First-principles data

According to DFT-PBEsol, Tl₂MnBr₄Cl₂ (space group I4/mmm) has a highest Γ-point phonon frequency of the simulation cell of 356.2 cm-1, a highest spin moment of any atom of 2.857 μ_B, a MAE per atom (> 0 for easy axis) of 0.092 meV/atom, a magnetocrystalline anisotropy energy per unit volume (positive values favor an easy axis) of 0.552 MJ/m³ and an orbital part of the moment on the most strongly magnetic element of 0.062 μ_B.

At the HISS+SOC level, a sheet of MoVTe4 (space group Cm) (3 layers) shows a computed energy band gap of 0.00 eV.

According to DFT-r2SCAN, intermetallic Co₅Pd₃ (space group P3m1) has a DOS near EF (about ±0.2 eV) of 0.737 states/eV per atom, a spin polarisation in the vicinity of the Fermi level of -63.44 % and a highest spin moment of any atom of 2.084 μ_B.

According to r2SCAN+SOC, the (010) surface of intermetallic ScHf₃Pt₂ (space group Pmc2₁) (8.1 Å film) has a work function φ of 3.63 eV.

At the DFT-HSE06 level, the (110) surface of intermetallic SrMg₂Y (space group P4/mmm) (13.9 Å film) (remark: doubtful: it includes the strain energy of another functional's geometry) shows a surface energy per unit area of 0.73 J m⁻².

According to DFT-r2SCAN, the (10-10) surface of Sc2Fe3Cu (space group P63/mmc) (8.3 Å film) has a net magnetization of 1.07 μB/atom.

At the DFT-HSE06 level, a neutral Mg-on-Zn antisite in Mg3ZnO4 (space group Imm2) (32-atom cell) shows an avg. 1NN radial relaxation around the defect (+ outward, − inward) of -0.022 Å and a maximum host-atom displacement Δr_max of 0.042 Å.

According to DFT-r2SCAN, barium strontium vanadium oxide (Ba₂SrV₃O₉) (space group P3̄m1) has an enthalpy of formation of -2.98 eV atom⁻¹.

According to DFT-r2SCAN, lanthanum iron zinc oxide (La₂FeZnO₆) (space group R3̄) has a DOS near EF (about ±0.4 eV) of 0.150 states/eV per atom, a spin polarisation in the vicinity of the Fermi level of 96.69 % and a highest spin moment of any atom of 3.442 μ_B.

At the DFT-r2SCAN level, AgCu₂SbSe₄ (space group I4̄2m) shows a lattice constant a of 5.848 Å and a c of 11.30 Å.

At the HSE12 level, the (110) surface of intermetallic MoNiAu₂ (space group P4mm) (7.8 Å film) shows a DOS near EF (about ±0.2 eV) of 0.325 states/eV per atom.

According to MACE-MPA-0 (machine-learned potential), a neutral Ti-on-Pt antisite in Ti3Pt2NiSi3 (space group Imm2) (36-atom cell, from the pure elements) has a formation enthalpy of 3.91 eV.